1. Sr3LaZn4 (P4/mmm): r2SCAN meta-GGA reflectivity at 450 nm 60 %, reflectivity at 550 nm 63 %, reflectivity at 633 nm 59 %, reflectivity at 650 nm 60 %
2. HfP2 (I4/mcm): r2SCAN meta-GGA Drude plasma frequency 3.33 eV, Fermi velocity v_F (rms) 7.41 ×10⁵ m/s, ρ_0λ product 33.3 ×10⁻¹⁶ Ω m², lowest plasma frequency ω_p 3.03 eV, largest principal plasma frequency 3.87 eV, figure of merit ρλ along the optimal transport axis 25.2 ×10⁻¹⁶ Ω m²